Computed values

Crystal & Functional & Result \\
\hline
cubic SrPd$_2$(111)/L12-ordered CuAu$_3$(111) interface & r2SCAN+rVV10 & work per unit area to separate the interface into two free surfaces 2.19 J/m²; shortest interatomic distance across the interface 2.64 Å; work function difference (SrPd$_2$ minus CuAu$_3$) -2.32 eV \\
P63/mmc TaS2(0001) on Fm-3m ZrB12(111) & r2SCAN+rVV10 & work per unit area to separate the interface into two free surfaces 1.46 J/m²; shortest interatomic distance across the interface 1.91 Å; work function difference (TaS$_2$ minus ZrB$_{12}$) 0.831 eV \\